First-principles data

Compound  Symmetry  Case  Theory  Remark  Result
a-InGaZnO$_{4}$ (cooling rate 270 K/ps)  -  In atom (with a share of the trapped electrons; neighbours O at 2.15, 2.16, 2.27, 2.34 and 2.37 Å; nearest metal Ga at 2.60 Å; 2.34 Å from the defect) at an O vacancy holding one H (charge -1; as H on metal; the missing O was bonded to 1 In, 1 Ga and 2 Zn; nearest metals Ga at 1.9 Å, Zn at 2.1 Å, In at 2.3 Å, Ga at 2.4 Å and Zn at 2.5 Å)  r2SCAN  not checked against measurements; a learned potential made the glass; metals trap two of the electrons, and in HSE06 such forms are almost never as stable as charge +1; without the cell's charged background, about 0.2 eV higher per unit of positive charge; with the core hole its sign may differ  initial-state In 1s binding-energy shift (relative to its element's mean in the defect-free film) -0.29 eV; initial-state In 1s binding-energy shift (relative to the same atom without the defect) -0.23 eV
polar orthorhombic (Pca21) ZrO$_{2}$  -  (111) film, -1% biaxial strain, homogeneous switching via the tetragonal phase  r2SCAN+rVV10  -  mean travel of the anions relative to the cations 0.593 Å; effective charge of an anion over its travel -1.97 e
a parallel bilayer of WSe2 in AbA BcB stacking  -  under a vertical pressure of 8 GPa, sites lettered from the bottom, anions in capitals  HSE06 on r2SCAN+rVV10 geometries  not checked against measurements  valence band maximum relative to the vacuum above (at Γ) -5.000 eV; share of the valence band maximum on layer 1 from the bottom 46 %; share of the valence band maximum on layer 2 from the bottom 54 %; conduction band minimum relative to the vacuum above (at K) -3.698 eV; share of the conduction band minimum on layer 1 from the bottom 100 %; share of the conduction band minimum on layer 2 from the bottom 0.00 %
surface step AlH$_{2}$(N(CH$_{3}$)$_{2}$)* → AlH(N(CH$_{3}$)$_{2}$)* + H* on the Mo(110) surface  -  -  harmonic transition-state theory on RPBE//rev-vdW-DF2  a bond is so stretched that an adsorbate may be little more than its pieces  log10 of the backward rate constant in s⁻¹ (300 °C, per site at unit coverages) 10.4
gas-phase reaction MgCpF → MgCp + F  -  -  ωB97M-V//PBE0-D3(BJ)  not checked against measurements  bond dissociation enthalpy at 298 K 594.7 kJ/mol; Gibbs energy of reaction at 298 K and 1 bar 556 kJ/mol; Gibbs energy of reaction at 500 K and 1 bar 529 kJ/mol; Gibbs energy of reaction at 700 K and 1 bar 502 kJ/mol
Al3Ta  I4/mmm  Al-Ta divacancy, D022 structure  PBEsol + transition-state theory with r2SCAN vibrations  the same calculation in r2SCAN missed its lab check on diffusion in compounds; a lower path may exist  log10 of the defect's own diffusion coefficient in cm²/s at 300 °C (in the basal plane) -22.2
tetragonal P42/nmc ZrO$_{2}$ co-doped with Al on 6.25% of cation sites and F on 3.12% of anion sites  -  relaxed lattice parameters and positions (zero stress), one Zr$_{30}$Al$_{2}$O$_{62}$F$_{2}$ SQS, no configurational averaging  r2SCAN+rVV10  -  mean Bader charge of Al 2.60 e; mean Bader charge of Zr 2.70 e; mean Bader charge of O -1.36 e; mean Bader charge of F -0.84 e
single Si adatom on clean GaN(10$\bar{1}$0)  -  -  r2SCAN+rVV10  this method missed its lab check on barriers; the adatom is metastable, as it's lower once it enters or rearranges the surface; the program warned about an electronic state  hopping diffusion barrier in the second easiest direction 2.079 eV
clean Si(001)-2×1 at an in-plane strain of +3.0%  -  reaction AsH3(g) → AsH2* + H* (dissociative adsorption) at the two atoms of one dimer (bare Si and bare Si), A = 2.51 nm² per surface cell  r2SCAN+rVV10  -  As-Si distance at the transition state (a bond that the reaction forms) 2.40 Å; H-Si distance at the transition state (a bond that the reaction forms) 2.17 Å; As-H distance at the transition state (a bond that the reaction breaks) 1.63 Å; lower bound on the transition state's imaginary frequency 836 cm-1
gas-phase AsH$_{3}$⁺ formation via e⁻ + BH$_{3}$(AsH$_{3}$) → BH$_{3}$ + AsH$_{3}$⁺ + 2e⁻  -  -  r2SCAN-D4//ωB97X-D3(BJ)  not checked against measurements  thermochemical threshold energy at 0 K 10.48 eV
reactant-complex minimum on the gas-phase potential energy surface for Si(CH$_{3}$)$_{3}$(OCH$_{3}$) + SiF(OH)(OSiH$_{3}$)$_{2}$ → Si(CH$_{3}$)$_{3}$(OSiF(OSiH$_{3}$)$_{2}$) + CH$_{3}$OH  -  singlet; second reactant: a molecular model of a silanol beside a fluoride; surface modeled: silica  PBE0-D3(BJ)//ωB97X-D3(BJ)  not checked against measurements  enthalpy at 298 K relative to the separated reactants -42.8 kJ/mol
gas-phase ion-pair dissociation e⁻ + IrOBr$_{2}$ → IrBr$_{2}$⁺ + O⁻ + e⁻  -  -  r2SCAN-D4//ωB97X-D3(BJ)  not checked against measurements; a ground state's spin is unsure  thermochemical threshold energy at 0 K 12.58 eV